With RPBE//r2SCAN+rVV10, we obtain for the etch step *Hf + *NH2 + HCl(g) + H2O(g) → *Hf-Cl + H2O(g) + NH3(g) (HCl turning NH2 into NH3, with H2O as the proton's relay) on aminated m-HfO2(001) (3.8 bridging NH2/nm², 3.8 bridging OH/nm²) (1.06 nm^2 surface supercell) (remark: not checked against measurements; a better way to the gas may need less; the surface is metastable, as it has a lower form) a total desorption energy of both gaseous products of 0.33 eV.

Calculations on the etch step (*O)2Si(CH3)2 + HF(g) + HF(g) → (*O)2SiF(CH3) + CH4(g) + HF(g) (HF replacing CH3, with a second HF as the proton's relay) on amorphous SiO2 surface bearing 4.1 Si-CH3 groups per square nanometer (1.45 nm² slab cell, reaction at the Si with starting bonds of 1.64 and 1.65 Å to O and 1.84 and 1.85 Å to C, of which the 1.85 Å one is cleaved) with HSE06-D3(BJ)//r2SCAN+rVV10 with a ωB97M-V cluster correction (remark: not checked against measurements; a better way to the gas may need less; may include the release of crowding strain; one patch of a glass that a learned potential made; one site of one small amorphous model) yield a total desorption energy of the two gaseous products of 0.51 eV.

Calculations on the etch step *Ga + *OH + HF(g) + H2O(g) → *Ga-F + H2O(g) + H2O(g) (HF turning OH into H2O, with H2O as the proton's relay) on GaAs(110), with one OH on each top Ga and one H on each top As (1.35 nm^2 surface supercell) with rev-vdW-DF2//r2SCAN+rVV10 (remark: not checked against measurements; a better way to the gas may need less; the surface is metastable, as it has a lower form) yield a total desorption energy of both gaseous products of 1.32 eV.